PET-OMat-S (machine-learned potential) run on Co2ZrSi2 in No. 69, neutral missing Si atom, -1% biaxial strain in the (110) plane of the ordered structure, 25-atom supercell, referenced to the pure elements finished: formation energy = 3.2 eV
GGA-PBEsol run on tetragonal SiS2, neutral Si antisite on the S site, 24-atom simulation cell, Si-rich chemical potentials finished: formation energy = 2.5 eV